Simulation summary

crystal & system & theory & remark & bond length d(Cl-W) [Å] & z − z(top heavy atom of the adsorbate-free surface) [Å] \\
\hline
bare Al(111) & Cl atom (bonded to W) of intact adsorbed WCl5, coverage 0.91 per nm² & r2SCAN+rVV10 & may be in another magnetic state & 2.36 & 4.6 \\